Calculated properties

TiNb3C2P2 (space group P3m1) | DFT (PBEsol) | volume per atom: 13.0 Å³/atom
Ti4ZrV3Ge4 (space group I-42m, tetragonal) | r2SCAN meta-GGA | volume per atom: 15.8 Å³/atom
NaBaSF (space group P4/nmm), +3.6% uniaxial strain along [001] | r2SCAN+D3(BJ) | volume per atom: 22.5 Å³/atom
AlGa3S2Se4 (space group Cm, monoclinic) | PET-MAD-S 1.6 (machine-learned potential) | volume per atom: 27.5 Å³/atom
Rb2ZrClI4Br (space group I4mm, tetragonal) | DFT-LDA | volume per atom: 35.3 Å³/atom
LaYAgZn (space group F-43m, cubic) | r2SCAN meta-GGA | volume per atom: 25.4 Å³/atom
Na4H2O2BrCl (space group Pm, monoclinic), -1% [010] uniaxial strain | HSE06 hybrid DFT | volume per atom: 16.2 Å³/atom
NbPd2Al (space group P4/mmm, tetragonal) | r2SCAN meta-GGA | volume per atom: 15.1 Å³/atom
Sr2MgNSb (space group P4/mmm) | PET-OMAD-S (machine-learned potential) | volume per atom: 23.5 Å³/atom
TiNbCr4 (space group F-43m) | DFT (PBEsol) | volume per atom: 13.2 Å³/atom
V6N (space group P-31m) | HSE06 hybrid DFT | volume per atom: 12.1 Å³/atom
SrHgF4 (space group P4/mmm, tetragonal) | DFT-LDA | volume per atom: 14.4 Å³/atom